Calculated properties

Within r2SCAN, HfCu2(10-11) (space group #191) (remark: on (10−11), O next to Hf, H to Cu and Hf) is found to have a ΔE‡_diss(H2O*, r²SCAN) of 0.39 eV, an adsorption energy ΔE_ads of H2O dissociated into neighboring fragments, calculated with r2SCAN of -2.25 eV and a r2SCAN transition-state energy for H2O dissociation of -0.537 eV. Mn3Ga2Al2(112) (space group #12) was studied in r2SCAN (remark: on (112), nearest to Al), where its ΔE‡_diss(H2O*, r²SCAN) equals 0.80 eV, its dissociative adsorption barrier of gas-phase H2O (r2SCAN) equals 0.42 eV and its r2SCAN transition-state energy for H2O dissociation equals 0.42 eV. Li5Cu2Si2(0001) (space group #164) was studied in r2SCAN (remark: on (0001), O next to Li, H to Li and Si), where its ΔE‡_diss(H2O*, r²SCAN) equals 0.68 eV, its dissociative adsorption barrier of gas-phase H2O (r2SCAN) equals 0.12 eV and its r2SCAN transition-state energy for H2O dissociation equals 0.12 eV. Within r2SCAN, the (100) surface of NbIr (space group Pmma) (remark: on (100), O next to Nb, H to Ir and Nb) is found to have a ΔE‡_diss(H2O*, r²SCAN) of 0.22 eV, an adsorption energy ΔE_ads of H2O dissociated into neighboring fragments, calculated with r2SCAN of -2.07 eV and a r2SCAN transition-state energy for H2O dissociation of -0.746 eV. Y2Zr2N3(31-1) (space group #12) was studied in r2SCAN (remark: on (31−1), O next to Y and Zr, H to N, Y and Zr), where its ΔE‡_diss(H2O*, r²SCAN) equals 0.11 eV. Within r2SCAN, the (110) surface of W (space group Im-3m) (remark: on (110)) is found to have a ΔE‡_diss(H2O*, r²SCAN) of 0.48 eV, a r2SCAN transition-state energy for H2O dissociation of -0.153 eV and an adsorption energy ΔE_ads of H2O dissociated into neighboring fragments, calculated with r2SCAN of -1.97 eV. The (0001) surface of La2Ir7 (space group R-3m) was studied in r2SCAN (remark: on (0001), O next to La, H to Ir and La), where its ΔE‡_diss(H2O*, r²SCAN) equals 0.15 eV and its r2SCAN transition-state energy for H2O dissociation equals -0.656 eV. Within r2SCAN, thorium digermanide(010) (space group #65) (remark: on (010), O next to Th, H to Ge and Th) is found to have a ΔE‡_diss(H2O*, r²SCAN) of 0.45 eV, a r2SCAN transition-state energy for H2O dissociation of -0.423 eV and an adsorption energy ΔE_ads of H2O dissociated into neighboring fragments, calculated with r2SCAN of -1.29 eV.